Simulation summary

Calculations on the gas-phase oxidative-addition pathway from Ru(C6H6) + CH4 to RuH(C6H6)(CH3) with ωB97X-D3(BJ) yield a Ru Hirshfeld charge (product) of 0.33 e.
Calculations on the bimolecular gas-phase addition step GeH4 + RuO4 → RuO2(GeH3O)(OH) with ωB97X-D3(BJ) yield a Ru Hirshfeld charge (product) of 0.88 e and a Ge Hirshfeld charge (product) of 0.38 e.